When the reaction O-H* + HfCp(NMe2)3 → O-Hf(C5H5)(NMe2)2* + HNMe2 (HfCp(NMe2)3 = (cyclopentadienyl)tris(dimethylamido)hafnium) at a full inhibitor layer of butyl(dimethylamino)dimethylsilane (bound by SiMe2(nBu)(NMe2) + H* → SiC6H15* + C2H7N; 2.1 per nm²) on amorphous SiO₂ with 4.1 OH/nm² (A = 1.45 nm² per cell) is calculated with rev-vdW-DF2//r2SCAN+rVV10 (remark: not checked against measurements; an unconfirmed saddle; one patch of a glass that a learned potential made; the slab has a lower form), the transition-state energy (relative to the separated reactants) is 0.36 eV, the activation barrier (from the adsorbed state) is 1.06 eV and the shift of the transition-state energy by the inhibitor (inhibited less uninhibited surface, each at its best site) is 1.82 eV.